First-principles data

According to RPBE ΔSCF on r2SCAN+rVV10 geometries, a surface Ti atom (bonded to 8 Si, and to F of the adsorbate; level with the adsorbate-free surface's top heavy atom) beside intact adsorbed CH3F on bare C54-phase TiSi2(001) (surface coverage 0.64 nm⁻²) (remark: its lab check passed, but had no case like this; the thin slab distorts; the surface is metastable, as it has a lower form; its calibration, in a metal, may not carry over) has a core-level Ti 2p3/2 binding energy (from the Fermi level, calibrated to one measured line) of 453.97 eV. According to r2SCAN ΔSCF on r2SCAN+rVV10 geometries, a surface Ti atom (bonded to 5 O, and to O of the adsorbate; 0.9 Å below the adsorbate-free surface's top heavy atom; one of 2 alike) beside intact adsorbed W(CO)6 on bare, unpassivated (101) surface of the anatase polymorph of TiO2 (surface coverage 0.86 nm⁻²) (remark: its lab check passed, but had no case like this; its calibration, in a metal, may not carry over; less sure, as electrons probably drifted into a level that the hole pulls down; less sure for a transition metal in a compound) has a core-level Ti 2p3/2 binding energy (from the vacuum level of the adsorbate-free surface, calibrated to one measured line) of 463.27 eV. According to RPBE ΔSCF on r2SCAN+rVV10 geometries, a Ti atom (in F3Ti; bonded to 3 F, and to N of the surface) of the adsorbed product of the step N-H* + TiF4 → N-TiF3* + HF on (111)-oriented TiN with one NH on every N site of the next growth layer (surface coverage 1.08 nm⁻²) (remark: its lab check passed, but had no case like this; an idealized termination; its calibration, in a metal, may not carry over; the product may have lower forms; less sure for a transition metal in a compound) has a core-level Ti 2p3/2 binding energy (from the Fermi level, calibrated to one measured line) of 456.25 eV.